Calculated properties

| Crystal | Space group | System | Functional | Remark | Result |
|---|---|---|---|---|---|
| HfSnS3Te | P3m1 | - | PBEsol | doubtful | density of states N(E) averaged over approximately EF ± 0.4 eV 0.276 states/eV per atom |
| InGa2 | Fd-3m | - | r2SCAN | doubtful | density of states N(E) averaged over approximately EF ± 0.4 eV 0.453 states/eV per atom |
| InSbSSe2 | P3m1 | - | rVV10 | - | calculated bandgap energy 0.32 eV |
| SrMgGe | Pnma | P substituting for Ge (P_Ge), substituted fraction x = 1/8 | r2SCAN | doubtful: the moment doesn't fit the electron count, so bands are partly filled on this k-mesh | total spin magnetic moment of the cell 0.784 μB; largest on-site spin moment 0.060 μB |
| PbSn3Te4 | Cmmm | In substituting for Sn (site 1 of 2), 1 in 12 | SevenNet-0 (machine-learned potential) | - | substitution energy 0.03 eV |
| TaW5 | C2/m | (100) face, 14.3 Å thick film | HSE12s | doubtful | density of states N(E) averaged over approximately EF ± 0.2 eV 0.465 states/eV per atom |
| Ba2SrCaP2O | Immm | - | r2SCAN | - | conduction-band effective mass 0.26 m_e |
| CdZn2Te3 | Imm2 | (010) face, 19.7 Å thick film | r2SCAN | - | specific surface energy 0.30 J/m² |